As3 Bi4 Te1 [Pm] | r2SCAN+rVV10 | volumetric mass density 8.43 g cm⁻³ | energy above the convex hull of competing phases 66 meV per atom | E_coh 2.74 eV atom⁻¹ | total DOS at the Fermi energy 0.38 per eV per atom